Simulation summary

## Cr<sub>3</sub>Si<sub>4</sub> (I4/mmm), (1 1 0) surface plane, 6.4 Å thick
HSE results
density of states within about 0.2 eV of the Fermi level: 0.256 states/eV per atom